Formula; Case; Method; Net Bader charge on the adsorbate [e]; Work function change on adsorption [eV]; Highest harmonic wavenumber of the adsorbate [cm-1]
CH3CH(CH3)OH adsorbed on Ru(0001) already carrying 9.8 O adatoms per square nanometre; lateral cell area: 1.02 nm²; rev-vdW-DF2; 0.12; -1.12; 3508